Q: What does r²SCAN give for hexagonal KSrBe2B2O6F(0001) in P6_3/m?
A: The surface energy is 0.38 J/m².

Task: estimate the r²SCAN+rVV10 result for a (130)-oriented surface of orthorhombic francium platinum antimonide (Fr2PtSb2) in Cmcm.
Answer: surface energy 0.27 J/m²

Q: What does r²SCAN give for monoclinic NiNa2SiO4(111) in P2/m?
A: The surface energy is 0.34 J/m².

Task: estimate the r²SCAN result for a (100)-oriented surface of orthorhombic lithium oxide (LiO2) in Pbca (remark: perhaps lowered by a distortion).
Answer: surface energy 0.13 J/m²

Task: estimate the r²SCAN+U result for a (10-11)-oriented surface of rhombohedral copper iron fluoride (CuFeF6) in R32 (remark: may be polar).
Answer: surface energy 0.93 J/m²

Task: estimate the r²SCAN result for wurtzite-derived ZnSiN2(110) (remark: may be polar).
Answer: surface energy 2.33 J/m²

Q: What does r²SCAN+rVV10 give for a (310)-oriented surface of tetragonal lead tin telluride (Pb3SnTe4) in P4/mmm?
A: The surface energy is 0.39 J/m².

Task: estimate the r²SCAN result for a (130)-oriented surface of monoclinic cadmium nickel chromium sulfide (Cd3NiCr8S16) in Cc (remark: may be polar).
Answer: surface energy 0.93 J/m²

Q: What does r²SCAN give for a (311)-oriented surface of cubic scandium nickel antimonide (ScNiSb) in F-43m (without spin polarization) (remark: perhaps lowered by a distortion)?
A: The surface energy is 0.39 J/m².

Q: What does r²SCAN give for the (111) surface of V3Mn3C in Fd-3m?
A: The surface energy is 2.30 J/m².

Task: estimate the r²SCAN result for a (001)-oriented surface of tetragonal manganese beryllium aluminum silicide (Mn18Be8AlSi27) in P4mm (without spin polarization).
Answer: surface energy 2.54 J/m²

Task: estimate the r²SCAN result for tetragonal SnInMn4MoNb(001) in P4/mmm.
Answer: surface energy 1.42 J/m²

Q: What does r²SCAN give for a (100)-oriented surface of orthorhombic manganese iron germanide (Mn2Fe3Ge3) in Cmcm?
A: The surface energy is 1.34 J/m².

Task: estimate the r²SCAN result for a (10-11)-oriented surface of rhombohedral magnesium niobium oxide (Mg9Nb7O24) in R3.
Answer: surface energy 1.27 J/m²

Task: estimate the r²SCAN result for monoclinic MnCoZn4Ge3Te9(91-1) in Cm.
Answer: surface energy 0.34 J/m²

Q: What does r²SCAN+rVV10 give for hexagonal Sr-Hg-Sn compound SrHgSn(10-13) in P6_3mc?
A: The surface energy is 0.83 J/m².

Task: estimate the r²SCAN result for the (10-1) surface of NaMoSi2O6 in P-1.
Answer: surface energy 1.25 J/m²

Task: estimate the r²SCAN result for the (100) surface of Cs2AuBi in Cmme.
Answer: surface energy 0.12 J/m²

Task: estimate the r²SCAN+D4 result for orthorhombic As2Se3(100) in Pnma.
Answer: surface energy 0.18 J/m²

Q: What does r²SCAN give for a (001)-oriented surface of tetragonal strontium thorium hydride (Sr2Th4H13) in P4mm?
A: The surface energy is 0.38 J/m².

Task: estimate the r²SCAN+rVV10 result for monoclinic As4Te4(10-2) in P2_1/c.
Answer: surface energy 0.22 J/m²

Q: What does r²SCAN give for a (001)-oriented surface of monoclinic zirconium vanadium chromium arsenide (Zr4V3CrAs4) in Pm?
A: The surface energy is 1.99 J/m².

Task: estimate the r²SCAN+rVV10 result for monoclinic ZrP2O5F4(102) in P2_1/m (remark: perhaps lowered by a distortion).
Answer: surface energy 0.14 J/m²

Task: estimate the r²SCAN result for the (011) surface of Zr6O2N in Pnnm.
Answer: surface energy 1.73 J/m²